[DFT-r2SCAN] MgBeZn2Se4 (I-42m, #121): hole mass (harmonic mean over directions) = 0.374 m_e
[DFT-r2SCAN] PbGe4O9 (C2) (remark: doubtful): hole mass (harmonic mean over directions) = 2.991 m_e
[rVV10] C14H12Cl6Si2 (P-1, #2), +1.5% equibiaxial strain in (001) (remark: doubtful): hole mass (harmonic mean over directions) = 6.848 m_e
[r2SCAN+D3(BJ)] NbSeSH (R3m, #160), -3% [11-20] uniaxial strain: hole mass (harmonic mean over directions) = 0.727 m_e, energy relative to the unstrained cell = 9.794 meV/atom, uniaxial stress, positive in tension = -6.816 GPa
[DFT-r2SCAN] Li7NbO6 (R3, #146), +2% equibiaxial strain in (11-20): hole mass (harmonic mean over directions) = 1.326 m_e, energy relative to the unstrained cell = 3.818 meV/atom, mean in-plane stress, positive in tension = 4.022 GPa
[rSCAN] C2H10N2OS3W (P2_1/c, #14) (remark: doubtful): hole mass (harmonic mean over directions) = 3.386 m_e
[rVV10] CH6BF4N3 (R3m, #160), pressure: 3 GPa: hole mass (harmonic mean over directions) = 2.854 m_e
[r2SCAN+rVV10] HfSn4Se10 (P-3m1, #164), +1% equibiaxial strain in (0001): hole mass (harmonic mean over directions) = 0.737 m_e
[DFT-PBEsol] YInPbCl6 (P312, #149): hole mass (harmonic mean over directions) = 1.713 m_e
[DFT-r2SCAN] ZnCdTe2 (P-4m2), +3% uniaxial strain along [110]: hole mass (harmonic mean over directions) = 0.225 m_e, energy relative to the unstrained cell = 2.900 meV/atom, uniaxial stress, positive in tension = 1.027 GPa
[TASK] carbon ditelluride (CTe2) (Pbcn, #60), pressure: 0.5 GPa: hole mass (harmonic mean over directions) = 0.436 m_e
[DFT-PBEsol] Cs2CuAuCl2Br4 (I4/mmm, #139), uniaxially strained by -3% along [100], zero transverse strain (remark: doubtful): hole mass (harmonic mean over directions) = 0.271 m_e